Within GGA-PBEsol, a sheet of Sc3GaSeTe5 is found to have an enthalpy of formation of -0.9 eV/atom.